Computed values

N-vacancy defect near the interface between HfO$_2$ and GaN(0001) (d = 1.5 Å from interface 1 into GaN, (0001) Ga-face of GaN abutting HfO$_2$, NN: 4 Ga) was studied in HSE06 (remark: one site in one model; this method missed its lab check), where its a$_{iso}$ (69Ga, atom with the most spin, q = 0) equals 884.3 MHz. A calcium substitutional on silicon (CaSi) in 4H-SiC (P6$_3$mc, #186) (4H polytype, charge -1, spin 1/2, on the quasi-cubic site of Si, about Cs symmetry, nucleus: C with 3 Si at 1.84 to 1.86 Å and 1 Ca at 2.23 Å, with the most spin) was studied in r²SCAN on HSE06 geometries, where its spin density integrated over the atom's Voronoi cell equals 0.586 electrons. Within r²SCAN+rVV10, the band of the bend of SiH bonded to three Si (2 modes per cell) at the reacting site after the step SiH3Cl(g) → SiH2Cl* + H* (at the two atoms of one dimer (bare Si and bare Si)) on clean 2×1-reconstructed Si(001) surface (cell area 2.4 nm²) (remark: not checked against measurements; the product may have lower forms) is found to have an IR band intensity per simulation cell (electric field along the surface normal) of 0.4 km/mol. A Ga atom (bonded to 4 O and 1 H; to 5 O without the defect; 1.74 Å from the defect) at an O vacancy with one H 2.9 Å away (charge -1; as H on metal; the missing O was bonded to 4 Ga; the metals nearest to the vacant site are Ga at 1.4 Å, Ga at 1.5 Å, Ga at 2.4 Å, Ga at 3.5 Å and Ga at 3.8 Å) in amorphous InGaO_x (In/Ga = 1/5) was studied in LAK on r²SCAN geometries (remark: such values missed their lab check; a learned potential made the glass; metals trap two of the electrons, and in HSE06 such forms are almost never as stable as charge +1), where its C_Q(⁷¹Ga) equals 19.2 MHz. Carbon at an interstitial site (C$_\text{i}$) in GaAs (total magnetization (μB): 2 for q = 0, 1 for q = -1) was studied in r2SCAN (remark: the spin is unsure; other motions may carry the capture; one vibration describes it poorly; such barriers missed their lab check, and real ones can be far lower), where its Marcus hole-capture barrier, q = -1 equals 0.12 eV. Within HSE06, a selenium substitutional on oxygen (SeO) in cubic In$_2$O$_3$ (total magnetization (μB): 0 for q = +4, 1 for q = +3) (remark: it has rearranged away from the named sites; one charge is never the lowest (negative U); the host also self-traps holes; from an extrapolated curve; such barriers missed their lab check, and real ones can be far lower) is found to have a Marcus hole-capture barrier, q = +3 of 0.00 eV. A pair made of a silicon monovacancy and a zirconium substitutional on silicon (VSi–ZrSi) in alpha-quartz SiO$_2$ (P3$_2$21, #154) (total magnetic moment 0 μB for q = -2 and 1 μB for q = -3, metastable configuration at q = -2) was studied in DD-r²SCAN (remark: it has rearranged away from the named sites; the same atoms are lower as another defect; one charge is never the lowest (negative U); an unsure charge correction), where its generalized coordinate change ΔQ, charge states -2/-3 equals 10.74 amu^½ Å and its largest single-atom relaxation between charge states -2 and -3 equals 1.10 Å. a missing Si atom near the interface of SiO$_2$ with Si(001) (model 3) (4.9 Å into the Si from interface 1, at a site bonded to 4 Si) was studied in HSE06 (remark: one site in one model; one charge is only metastable; this method missed its lab check), where its +2/+1 CTL with respect to the VBM of Si equals -0.24 eV, its CTL (+2/+1) depth below the Si CBM equals 1.37 eV, its (+2/+1) charge transition level above the VBM of amorphous SiO$_2$ equals 3.17 eV and its separation between the amorphous SiO$_2$ conduction-band edge and the +2/+1 trap level, E$_C$ − E$_t$ equals 4.30 eV. the reaction SiCl* → Cl* + Si* on Si-terminated TaSi2(10-12) precovered with 11.8 Si per nm² (1.53 nm² cell) was studied in harmonic transition-state theory on RPBE//rev-vdW-DF2 (remark: the surface itself rearranges; the layer rearranges into a higher form than its reference, and a lower one may exist), where its 200 °C forward rate constant, log10(k/s⁻¹) equals 2.9, its 300 °C forward rate constant, log10(k/s⁻¹) equals 4.6, its 400 °C forward rate constant, log10(k/s⁻¹) equals 5.8 and its lg(k$_{rev}$/s⁻¹) at 300 °C, site-normalised, unit coverages equals 2.7. Within r²SCAN + one-dimensional multiphonon theory with HSE06 coupling, a carbon substitutional on silicon (CSi) in β-Si$_3$N$_4$ (total magnetization (μB): 0 for q = 0, 1 for q = -1) (remark: one charge is never the lowest (negative U); from an extrapolated curve; such values missed their lab check badly, and real capture can be far faster) is found to have a direct NMP electron capture cross section, 300 K, charge state 0 of 5.1e-15 cm². the third transition state in the aqueous cleavage of the Si-P bond of SiH2(OH)-PH2 (a cluster model of phosphorus-doped silicon) by NH2O⁻ (3 further explicit waters, etchant at 1 mol/L, associative path; at this point: H transfer) was studied in B3LYP-D4/C-PCM, where its d(Si–P) for the bond to the leaving group equals 3.988 Å and its magnitude of the imaginary vibrational frequency equals 1090 cm⁻¹. Within HSE06//r²SCAN+rVV10, the removal of one surface atom as GaBr3(g) on reconstructed clean β-Ga$_2$O$_3$(010) surface after adsorption of 7.3 HBr molecules per nm² (1.37 nm² surface cell) (remark: not checked against measurements; a rebuilt layer, which a real surface needn't reach; an upper bound) is found to have a minimum removal energy over the sites sampled, any ligands coming from the surface of 0.70 eV.